First-principles data

KLaSn2O6 (Fm-3m) | PBEsol+D3 | E_f: -2.23 eV/atom
Sr2Ca2As2O (Imm2, No. 44) | SevenNet-0 (machine-learned potential) | E_f: -1.66 eV/atom
Ni2Cu2N (P4/mmm, No. 123) | LDA (remark: doubtful: it includes the strain energy of another functional's geometry) | E_f: 0.10 eV/atom
Pb2RuTaO6 (P4/mmm, No. 123) | PBE (remark: doubtful: it includes the strain energy of another functional's geometry) | E_f: -1.57 eV/atom